DFT results

crystal & symmetry & system & method & work function φ [eV] \\
\hline
WHg2TlF6 (010) & Immm, #71 & 7.8 Å thick film & OFR2 & 3.6 \\